Computed values

Task: estimate the r2SCAN+U result for a Mn3WO6(01-12) slab (space group R-3) (top layer MnO2, then Mn).
Answer: outward shift δz of outer O atoms with respect to mid-slab -0.08 angstrom and outward shift δz of outer Mn atoms with respect to mid-slab -0.37 angstrom

Q: What does DFT-r2SCAN give for the (10-10) surface of PrPdSn (space group P-62m) (ending in half a plane of PrPdSn over Sn)?
A: The outward shift δz of outer Pd atoms with respect to mid-slab is -0.33 angstrom, the outward shift δz of outer Sn atoms with respect to mid-slab is 0.08 angstrom and the outward shift δz of outer Pr atoms with respect to mid-slab is -0.18 angstrom.

Task: estimate the r2SCAN+U result for a ZrVO4(110) slab (space group C2/m) (top layer O, then O and V).
Answer: outward shift δz of outer O atoms with respect to mid-slab 0.04 angstrom

Task: estimate the DFT-r2SCAN result for a La2BiCuS5(100) slab (space group Pnma) (top layer S, then Bi).
Answer: outward shift δz of outer S atoms with respect to mid-slab 0.07 angstrom

Task: estimate the DFT-r2SCAN result for a Zr4NbTe4(110) slab (space group I4/m) (top layer Te, then Zr).
Answer: outward shift δz of outer Te atoms with respect to mid-slab 0.00 angstrom

Task: estimate the r2SCAN+rVV10 result for a La6SiP4(010) slab (space group Cmcm) (top layer 2 La, then La).
Answer: outward shift δz of outer La atoms with respect to mid-slab -0.16 angstrom

Task: estimate the r2SCAN+rVV10 result for the (201) surface of La2S3 (space group Pnma) (ending in La (out of LaS) over half a plane of S, S (out of LaS), S, La (out of LaS), S, half a plane of S, S (out of LaS) and 4 La).
Answer: outward shift δz of outer La atoms with respect to mid-slab -0.41 angstrom

Task: estimate the DFT-r2SCAN result for a LiScS2(10-14) slab (space group R-3m) (top layer LiScS2, then LiScS2).
Answer: outward shift δz of outer S atoms with respect to mid-slab 0.05 angstrom, outward shift δz of outer Li atoms with respect to mid-slab -0.10 angstrom and outward shift δz of outer Sc atoms with respect to mid-slab -0.17 angstrom